First-principles data

Formula; Symmetry; System; expt.; Theory; Remark; Result
tellurobismuthite (Bi2Te3); -; -; smallest direct gap = 0.18 eV, band gap = 0.15 eV (tellurobismuthite); hybrid DFT (HSE06); -; "computed least direct gap 0.91 eV; computed band gap with spin-orbit coupling 0.07 eV"
wurtzite CdTe; P63mc; P on Te's site; -; the study of a defect (r²SCAN+rVV10, against HSE06's band edges); -; defect's formation energy in mid-gap, under the growth that favours it 0.48 eV
InGeSe; No. 166; -; -; r²SCAN+rVV10; -; step in the vacuum level across a free layer 0.00 eV
LaNiIn4 intermetallic; No. 63; (112)-oriented surface; -; RPBE; -; adsorption energy of whole N2 in RPBE -0.43 eV
chalcopyrite CuInTe2; -; (110)-oriented surface, slab: large; -; DFT (r2SCAN); -; adsorption energy of OOH by r2SCAN 3.94 eV
europium zinc antimonide (EuZn2Sb2); No. 164; (0001)-oriented surface; -; r²SCAN+rVV10; -; work function 4.34 eV
Pd5Cd2Tl intermetallic; No. 139; compare: mixture; -; DFT (PBEsol); -; band gap in PBEsol 0.00 eV
hafnium tantalum telluride (HfTa2Te6); No. 12; -; -; r²SCAN+rVV10; the magnetic order is undecided; "largest atomic moment 0.19 μB; magnetisation 0.03 T; size of the spin polarisation at Fermi level 2 %; lead of parallel spins over the best other order 0.0 meV per magnetic atom"